Computed values

When SrScO(AsO4) (space group No. 15) (at 600 K) is calculated with r2SCAN, the frequency below which heat is carried in 100 nm grains (50%) is 100 cm-1 and the frequency below which heat is carried in 100 nm grains (90%) is 604 cm-1.
When Cd4Te2SeS (space group No. 121) (at 300 K) is calculated with r2SCAN+rVV10, the frequency below which heat is carried in 100 nm grains (50%) is 32 cm-1 and the frequency below which heat is carried in 100 nm grains (90%) is 87 cm-1.